When La2WO6 in P212121 is calculated with r2SCAN meta-GGA, the calculated lowest direct energy gap with spin–orbit effects is 3.71 eV. When RbTl2AsBr6 in R-3 is calculated with r2SCAN+rVV10, the calculated lowest direct energy gap with spin–orbit effects is 3.22 eV. When osmium trioxide difluoride (OsO3F2) in P21/c is calculated with r2SCAN+rVV10, the calculated lowest direct energy gap with spin–orbit effects is 2.74 eV. We ran r2SCAN+rVV10 on Sr3PtP2 in Pnma and found that its calculated lowest direct energy gap with spin–orbit effects is 0.29 eV. We ran r2SCAN+rVV10 on SrCaZnSbAs in Cmc21 and found that its calculated lowest direct energy gap with spin–orbit effects is 1.03 eV. When NaTlSe in Pnma is calculated with r2SCAN+rVV10, the calculated lowest direct energy gap with spin–orbit effects is 1.41 eV. When Rb2TlBiF6 in P21/c is calculated with r2SCAN meta-GGA, the calculated lowest direct energy gap with spin–orbit effects is 3.23 eV. When ZnTiSb2O6 in Pm is calculated with r2SCAN meta-GGA, the calculated lowest direct energy gap with spin–orbit effects is 3.16 eV. We ran r2SCAN meta-GGA on OsGa2 in Fddd and found that its calculated lowest direct energy gap with spin–orbit effects is 0.90 eV. We ran r2SCAN meta-GGA on Rb2PaTaO6 in P4mm and found that its calculated lowest direct energy gap with spin–orbit effects is 3.29 eV. When AuAsTe2 in P2 is calculated with r2SCAN+rVV10, the calculated lowest direct energy gap with spin–orbit effects is 0.76 eV. When AcInO2Se in P21/m is calculated with r2SCAN meta-GGA, the calculated lowest direct energy gap with spin–orbit effects is 2.05 eV. We ran r2SCAN+rVV10 on CsLiHgCl4 in P21/m and found that its calculated lowest direct energy gap with spin–orbit effects is 3.15 eV. We ran r2SCAN+rVV10 on TlBiZn2Cl8 in R-3 and found that its calculated lowest direct energy gap with spin–orbit effects is 2.77 eV. We ran r2SCAN meta-GGA on Ba2YPaO6 in C2/m and found that its calculated lowest direct energy gap with spin–orbit effects is 3.64 eV. We ran r2SCAN+rVV10 on HgIn2ICl in C2/m and found that its calculated lowest direct energy gap with spin–orbit effects is 1.16 eV. When ScIn2NpO8 in Cmmm is calculated with r2SCAN meta-GGA, the calculated lowest direct energy gap with spin–orbit effects is 0.56 eV. When Rb2HgPoS in P21/m is calculated with r2SCAN+rVV10, the calculated lowest direct energy gap with spin–orbit effects is 0.72 eV. When TlCuPS3 in P21/c is calculated with r2SCAN meta-GGA, the calculated lowest direct energy gap with spin–orbit effects is 2.03 eV. When Ca2PbPtO6 in P21/c is calculated with r2SCAN meta-GGA, the calculated lowest direct energy gap with spin–orbit effects is 0.91 eV. We ran r2SCAN+rVV10 on CsH2ICl8 in P-1 and found that its calculated lowest direct energy gap with spin–orbit effects is 2.31 eV. We ran r2SCAN+rVV10 on Hg2SeO2F2 in P2/c and found that its calculated lowest direct energy gap with spin–orbit effects is 3.60 eV. We ran r2SCAN+rVV10 on CuGaI3Cl in P1 and found that its calculated lowest direct energy gap with spin–orbit effects is 2.08 eV. We ran r2SCAN+rVV10 on Cs2CdSnCl6 in Fm-3m and found that its calculated lowest direct energy gap with spin–orbit effects is 2.84 eV. When Pb(BF4)2 in C2/m is calculated with r2SCAN meta-GGA, the calculated lowest direct energy gap with spin–orbit effects is 6.00 eV. When Na2Tl2PtO6 in C2/m is calculated with r2SCAN meta-GGA, the calculated lowest direct energy gap with spin–orbit effects is 1.57 eV. When RbNaThSe3 in P21/m is calculated with r2SCAN+rVV10, the calculated lowest direct energy gap with spin–orbit effects is 2.25 eV. When Rb2YAcO4 in P2/m is calculated with r2SCAN meta-GGA, the calculated lowest direct energy gap with spin–orbit effects is 3.11 eV. We ran r2SCAN+rVV10 on KLiTeI6 in P312 and found that its calculated lowest direct energy gap with spin–orbit effects is 1.67 eV. When half-Heusler LuNiSb is calculated with r2SCAN meta-GGA, the calculated lowest direct energy gap with spin–orbit effects is 1.21 eV. When HgCdBr4 in P-4m2 is calculated with r2SCAN+rVV10, the calculated lowest direct energy gap with spin–orbit effects is 1.98 eV. When IrAsBr2 in P3m1 is calculated with r2SCAN+rVV10, the calculated lowest direct energy gap with spin–orbit effects is 1.74 eV.